Calculated properties

| crystal | space group | case | method | remark | ΔE_sub [eV] |
|---|---|---|---|---|---|
| Ta2NbMoSe8 | P-6m2, no. 187 | Sb_Nb center, substitution level 1/4 | rVV10 | - | 3.56 |
| CsRbNa2S2 | P4mm, no. 99 | Cd_Na center, substitution level 1/8 | mBEEF | doubtful: it includes the strain energy of another functional's geometry | 2.43 |
| MgPt2Ga | P4/mmm, no. 123 | Ag_Pt center, substitution level 1/16 | PET-OMat-S (machine-learned potential) | - | 1.41 |
| rock-salt CaO | Fm-3m | Sr substituting for Ca, 1 in 27 | PBEsol | - | 0.73 |
| B-Ta2O5 | - | Au_Ta center, substitution level 1/12 | rev-vdW-DF2 | doubtful: it includes the strain energy of another functional's geometry | 12.21 |
| ScAs3S6 | P21/m | Cd substituting for As (site 1 of 3), 1 in 12 | r2SCAN+D3(BJ) | - | -0.65 |
| MnNiN2 | I-42d | Al substituting for Ni, 1 in 8 | r2SCAN | - | -2.44 |
| Cs2NaLi3As2 | Pm, no. 6 | Sr_Na center, substitution level 1/4 | r2SCAN | - | 0.16 |
| Y2CrFe | R3m | Mn substituting for Cr, 1 in 7 | PBEsol | - | -0.51 |
| Bi5SbSe2Te7 | P1 | P substituting for Se (next to 6 Bi), 1 in 4 | HSE06+D3(BJ) | - | 1.69 |
| Co4NiCu | R3, no. 146 | Al_Co center (next to 6 Co, 3 Cu and 3 Ni), substitution level 1/16 | MACE-MPA-0 (machine-learned potential) | - | -1.10 |
| CaOBr | - | Cl_Br center in a sheet, substitution level 1/8 | HSE06 | - | -0.47 |
| Mg6ZnGa | I4/mmm, no. 139 | Tl_Ga center, substitution level 1/5 | PBEsol | - | 0.33 |
| Pt2CuAl | P4/mmm | In substituting for Pt, 1 in 16 | BEEF-vdW | doubtful: it includes the strain energy of another functional's geometry | 1.74 |
| HfZr3NbN5 | Cm, no. 8 | C_N center (site 5 of 5), substitution level 1/15 | r2SCAN | doubtful | 1.02 |
| BaMgAu | P-6m2 | Sr substituting for Ba, 1 in 8 | PET-MAD-S 1.6 (machine-learned potential) | - | 0.08 |
| CuCr2Te4 | I41/amd, no. 141 | Ga_Cu center, substitution level 1/4 | PBEsol | - | -0.01 |
| Mg4Ta3MnN8 | R-3m, no. 166 | C_N center (next to 3 Mg and 3 Ta), substitution level 1/16 | HSE06 | doubtful: it includes the strain energy of another functional's geometry | 1.78 |
| AuCuInSn3 | P3m1, no. 156 | Bi_Sn center (site 4 of 6), substitution level 1/18 | PET-OMat-S (machine-learned potential) | - | 0.30 |
| ZrTe | P-6m2, no. 187 | Pb_Zr center, substitution level 1/18 | rMS-RPBEl | doubtful: it includes the strain energy of another functional's geometry | 3.12 |
| Ti3Co4Cu | R-3m, no. 166 | Pt_Co center (next to 6 Co, 3 Cu and 5 Ti), substitution level 1/16 | PET-OMat-S (machine-learned potential) | - | -0.66 |
| Sr2SnO4 | Cmce, no. 64 | Lu_Sr center, substitution level 1/8 | r2SCAN | - | 0.67 |
| Fe4Al3Ge | P4/mmm, no. 123 | Zn_Al center (site 2 of 2), substitution level 1/12 | r2SCAN | doubtful: the cells may be in different spin or electronic states, so their differences needn't come from the stated change | 0.43 |
| Ga4TeSe3 | Pmn21, no. 31 | Ge_Ga center (site 3 of 4), substitution level 1/16 | r2SCAN+D3(BJ) | - | 1.83 |
| TiMo3 | Fm-3m, no. 225 | Ta_Ti center, substitution level 1/8 | PET-MAD-S 1.6 (machine-learned potential) | - | 0.06 |
| Mo2PtAl9 | R3, no. 146 | Zn_Al center (site 3 of 5), substitution level 1/36 | PET-MAD-S 1.6 (machine-learned potential) | - | 0.50 |
| Ti10Ge7 | P-31m | Ta substituting for Ti (site 2 of 3), 1 in 20 | HSE06 | - | 0.31 |
| Sb2Se3 | P21/m, no. 11 | P_Se center (site 3 of 3), substitution level 1/24 | HSE06 | doubtful: it includes the strain energy of another functional's geometry | 1.31 |
| Eu2Sn2O7 | Fd-3m, no. 227 | S_O center (next to 4 Eu), substitution level 1/28 | r2SCAN | doubtful: it includes the strain energy of another functional's geometry | 5.25 |
| Sc5Pd2Au | I4/mcm, no. 140 | Zr_Sc center (12-fold site), substitution level 1/20 | r2SCAN-L | doubtful: it includes the strain energy of another functional's geometry | 0.47 |
| MgSiO3 post-perovskite | Cmcm | Pd substituting for Mg, 1 in 12 | SevenNet-0+D3(BJ) (machine-learned potential) | - | 6.55 |
| Rb2Zn3S4 | Ibam, no. 72 | Te_S center, substitution level 1/16 | r2SCAN | - | 1.05 |